First-principles data

Gd₂ZrO₅ (Cmcm) by r2SCAN+rVV10 -> maximum local magnetic moment 6.83 μ_B, magnetization 0.00 T, energy advantage of parallel spin alignment over the best alternative arrangement -4 meV per magnetic atom
chalcopyrite-type zinc tin diphosphide by r2SCAN -> density 4.52 g cm⁻³, energy above the convex hull of competing phases -26 meV/atom, E_coh per atom 3.15 eV per atom; vs expt.: density = 4.52 g/cm³ (chalcopyrite, 298 K, X-ray)
K2Ga7Te (R-3m) by r2SCAN+rVV10 -> atomic volume 28.4 Å3/atom
PmAl₃ (P6₃/mmc) by r2SCAN -> enthalpy of formation -0.49 eV per atom
NaGa₃Ge (P4/mmm) by r2SCAN -> enthalpy of formation -0.13 eV per atom
perovskite mercury titanate(112̄6) slab (R3̄c), slab: large by the study of adsorption in HSE06 (starting from r2SCAN's structures) -> ΔE_ads(OH) at the HSE06 level 1.92 eV
V₂Re(103) slab (I4/mmm) by LDA -> γ_surf 3.53 J/m2
LiBa4B3N6 (Im-3m) by PBEsol -> calculated VBM–CBM gap 2.11 eV